AlGa7C6 (aluminum gallium carbide) in Pm / PBEsol (remark: doubtful: it relaxed to a cell whose proportions differ from the given one's by over 8%) / volume 12.1 Å³ per atom
Sn8Co4Rh4SrBa3 in I4mm / PBEsol / volume 21.4 Å³ per atom
Zr2O (zirconium oxide) in P4_2/mnm / SevenNet-0 (machine-learned potential) (remark: doubtful: it relaxed to a cell whose proportions differ from the given one's by over 8%) / volume 16.7 Å³ per atom
Zn2SeTe in I-42d / Stillinger-Weber (force field) / volume 25.6 Å³ per atom